Computed values

## (100) MoTi surface [Cmmm], 6.3 Å thick film
optB86b-vdW results
mean density of states in a window of roughly ±0.2 eV centred on E_F: 1.544 states/eV per atom

## Hf2CN [R-3m], (11-20) surface, 4.8 Å film
PBEsol results
mean density of states in a window of roughly ±0.2 eV centred on E_F: 0.512 states/eV per atom

## (11-20) CuNi surface [P-6m2], 3.7 Å thick film
PBEsol results
mean density of states in a window of roughly ±0.2 eV centred on E_F: 1.043 states/eV per atom
spin polarisation in the vicinity of the Fermi level: -63.34 %
highest spin magnetic moment among all atomic sites: 0.611 μB

## (0001) hcp Mg surface [P63/mmc], 5.2 Å thick film
PBE results
remark: doubtful
mean density of states in a window of roughly ±0.2 eV centred on E_F: 0.576 states/eV per atom

## (110) half-Heusler BiPtLu surface, 4.7 Å thick film
PBE results
remark: doubtful
mean density of states in a window of roughly ±0.2 eV centred on E_F: 0.170 states/eV per atom

## Pt2Ga3, (0001) film, about 10 Å thick, with Al for the outermost Ga
r2SCAN results
mean density of states in a window of roughly ±0.2 eV centred on E_F: 0.186 states/eV per atom

## AlGa2Ta, (100)-oriented film, roughly 8 Å in thickness, outermost Al sites occupied by Sn
PBE results
mean density of states in a window of roughly ±0.2 eV centred on E_F: 0.360 states/eV per atom

## (11-20) InBNSb surface [P3m1], 5.4 Å thick film
r2SCAN results
mean density of states in a window of roughly ±0.2 eV centred on E_F: 0.171 states/eV per atom

## (010) WThB4 surface [Cmmm], 4.8 Å thick film
r2SCAN+SOC results
mean density of states in a window of roughly ±0.2 eV centred on E_F: 0.814 states/eV per atom

## (11-20) GaInTe2 surface [R-3m], 6.4 Å thick film
r2SCAN results
mean density of states in a window of roughly ±0.2 eV centred on E_F: 0.245 states/eV per atom

## (111) AuCo3 surface [Pm-3m], 4.2 Å thick film
PBEsol results
remark: doubtful
mean density of states in a window of roughly ±0.2 eV centred on E_F: 0.673 states/eV per atom
spin polarisation in the vicinity of the Fermi level: -42.20 %

## (010) MoW5 surface [Cmmm], 4.5 Å thick film
PBE results
mean density of states in a window of roughly ±0.2 eV centred on E_F: 1.028 states/eV per atom

## (100) SrBaSi4 surface [I-4m2], 4.5 Å thick film
WC results
mean density of states in a window of roughly ±0.2 eV centred on E_F: 0.532 states/eV per atom

## NiAs-type SnIr
PBE results
mean density of states in a window of roughly ±0.2 eV centred on E_F: 0.402 states/eV per atom
mean carrier speed at the Fermi energy: 7.627 10⁵ m/s

## rock-salt TiC [Fm-3m]
r2SCAN results
mean density of states in a window of roughly ±0.2 eV centred on E_F: 0.129 states/eV per atom

## (001) α-MoGe2 surface, 17.1 Å thick film
PBE results
mean density of states in a window of roughly ±0.2 eV centred on E_F: 0.308 states/eV per atom